Computed values

Compound  Symmetry  System  Theory  Remark  Result
HfPtSe$_{10}$  -  freestanding sheet  PBE  doubtful  vacuum work function 5.33 eV
ordered Mg$_{0.375}$Zn$_{0.625}$O  Cm  biaxially strained by -1.5% in the (100) plane  PET-MAD-S 1.6+D3(BJ) (machine-learned potential)  -  strain energy E$_s$ 3.498 meV atom⁻¹; average in-plane stress (tensile positive) -3.274 GPa
CdV2N2O10  Fdd2  -  PBE+U  -  magnetic moment 0.13 Bohr magnetons per atom
Nb2WO6  P42/mnm  -  r²SCAN  -  calculated VBM–CBM gap 0.00 eV